Simulation summary

Compound, Space group, System, Method, Remark, Result
the gas-phase protolysis B(CH3)3 + CH3OH → B(CH3)2(OCH3) + CH4, -, -, transition-state theory with Eckart tunneling on CCSD(T)//ωB97X-D3(BJ), the same calculation in ωB97M-V missed its lab check on rates, log₁₀ of the rate coefficient in cm³ molecule⁻¹ s⁻¹ at 100 °C in the high-pressure limit -26.1; log₁₀ of the rate coefficient in cm³ molecule⁻¹ s⁻¹ at 200 °C in the high-pressure limit -23.7; log₁₀ of the rate coefficient in cm³ molecule⁻¹ s⁻¹ at 300 °C in the high-pressure limit -22.1; log₁₀ of the rate coefficient in cm³ molecule⁻¹ s⁻¹ at 400 °C in the high-pressure limit -20.9
amorphous Ga-Zn oxide (Ga:Zn = 1:5), -, "Zn atom (with a share of the trapped electrons; neighbours O at 1.99, 2.05 and 2.10 Å; nearest metal Zn at 2.61 Å; 1.9 Å from the defect) at an O vacancy holding one H (charge -1; as H on metal; the missing O was bonded to 4 Zn; nearest metals Zn at 1.9 Å, Zn at 2.0 Å, Zn at 2.1 Å, Zn at 2.2 Å and Zn at 3.4 Å)", r²SCAN ΔSCF, "not checked against measurements; a learned potential made the glass; it may ionize in a larger cell; metals trap two of the electrons, and in HSE06 such forms are almost never as stable as charge +1; without the cell's charged background, about 0.2 eV higher per unit of positive charge", Zn 2p binding energy relative to the average for zinc in the defect-free film -0.37 eV
wurtzite ZnO, P63mc, "Pt on Zn's site, charge -1, 1 unpaired electron, Pt relaxed off the site", HSE, -, "d(Pt–O) for the 2 closest O neighboring Pt or its starting site 2.03 Å; Pt–O bond-stretching force constant k (2 closest O among the neighbours of Pt and of its original site) 11.9 eV/Å²; 3rd shortest Pt–O distance, counting neighbors of Pt and of its unrelaxed position 2.35 Å; stretching constant k(Pt–O) for the 3rd nearest O among atoms neighboring Pt or its starting site 2.0 eV/Å²; Pt–O distance (4th nearest O among the neighbors of Pt and of its original site) 3.03 Å; stretching constant k(Pt–O) for the 4th nearest O among atoms neighboring Pt or its starting site 0.6 eV/Å²"
o-hafnium oxide, #29, "titanium–oxygen defect pair (Ti(Hf)–Oᵢ), charge -1, spin 1/2, about C1 symmetry, nucleus: O with 1 O at 2.02 Å and 3 Hf at 2.06 to 2.35 Å, part of the defect and with the most spin", PBEsol on HSE06 geometries, this charge is never the stable one; the electron may be partly the host's own, isotropic ¹⁷O hyperfine constant A_iso -38.9 MHz; A_dip(¹⁷O) (A∥ = A_iso + 2A_dip) -73.8 MHz; ¹⁷O NQCC -6.11 MHz; ∫(ρ↑ − ρ↓) dV over the atom's Voronoi cell 0.461 electrons
[Co(C₃H₄N₂)(H₂O)₅]³⁺(aq) + C₃H₄N₂(aq) ⇌ [Co(C₃H₄N₂)₂(H₂O)₄]³⁺(aq) + H₂O, -, "ligand, in any protonation state: imidazole", ωB97M-V/SMD//B3LYP-D4 with no outer waters, this method missed its lab check; the method's mean absolute error on like measurements is 9.3 log units; a species may have a lower form, log stability constant (log₁₀ K) at 25 °C 10.4; ΔG° of reaction at 25 °C -59.3 kJ mol⁻¹
HZO (HfZrO₄), #4, "erbium incorporated on the hafnium sublattice, alloy with ordered site occupancies", HSE, the host's gap may be too narrow; not checked against measurements; 4f levels left out, (−/+) thermodynamic transition level above the valence band edge 0.81 eV; (−/+) thermodynamic transition level below the conduction band edge 4.92 eV
OH-terminated α-cristobalite SiO₂(101) with 4.9 OH nm⁻² as single silanols, -, "reaction O-H* + SiH3(NsBu2) → O-SiH2(NsBu2)* + H2 (first ligand exchange; NsBu2 = di-sec-butylamido), simulation box cross-sectional area: 1.63 nm2", HSE06-D3(BJ)//r²SCAN+rVV10, not checked against measurements, reactant adsorption energy (negative if bound) -0.80 eV; net energy change from isolated reactants to isolated products -1.45 eV; E(separated products) − E(separated reactants) at the best site found -1.64 eV; relative energy of the adsorbed product state before desorption (separated reactants = 0) -1.54 eV; E_des of the gas-phase product 0.10 eV
reaction SiH2I2* → SiH2I* + I* on Ni-terminated δ-Ni2Si(100) (axes b < a < c) precovered with 5.7 I per nm², -, slab area 1.05 × 10⁻¹⁴ cm² per cell, optB88-vdW//rev-vdW-DF2, "the same calculation in rev-vdW-DF2 missed its lab check on clean surfaces' barriers; a lower path, on which other bonds change too, may exist", "transition-state energy relative to the gas-phase reactant -0.02 eV; transition-state energy relative to that on the clean surface, both referenced to the gas phase 2.23 eV"
gas-phase dissociative ionization e⁻ + LaH(tBu)2 → La(tBu)2 + H⁺ + 2 e⁻, -, -, r²SCAN-D4//ωB97X-D3(BJ), not checked against measurements, thermodynamic threshold (T = 0 K) 16.38 eV
interstitial oxygen in amorphous indium gallium zinc oxide (In:Ga:Zn = 3:2:1), -, -, HSE, a learned potential made the glass; not checked against measurements; it may sooner change its charge at some sites; a lower hop is often missed, "standard deviation over sites of the lowest single-hop barrier (charge -2, the spare oxide ion moves on) 0.22 eV"
"Ge dangling bond backed by Si_2Ge, with added F, in the interface region of SiO₂ on a strain-relaxed Si₀.₇₅Ge₀.₂₅(001) substrate", -, at a depth of 0.9 Å in the Si₀.₇₅Ge₀.₂₅ from interface 1, TASK, one site in one model; one charge is only metastable; a lower structure may be missing; the passivant doesn't stay bonded at the defect; the defect moves or rebonds away from this site; the same calculation in HSE06 missed its lab check, (0/-1) charge transition level above the VBM of Si₀.₇₅Ge₀.₂₅ 1.62 eV; (0/-2) charge transition level above the VBM of Si₀.₇₅Ge₀.₂₅ 1.48 eV; (-1/-2) charge transition level above the VBM of Si₀.₇₅Ge₀.₂₅ 1.34 eV
amorphous In-Ga mixed oxide with a molar In-to-Ga ratio of 2:1, -, "In atom (bonded to 6 O; 3.75 Å from the defect) at an O vacancy (charge 0; the missing O was bonded to 2 In and 1 Ga; nearest metals In at 1.6 Å, Ga at 1.7 Å, In at 2.6 Å, In at 3.3 Å and In at 3.6 Å)", LAK on r²SCAN geometries, "such values missed their lab check, which had only other elements; a learned potential made the glass", quadrupole coupling constant C_Q of ¹¹⁵In -215 MHz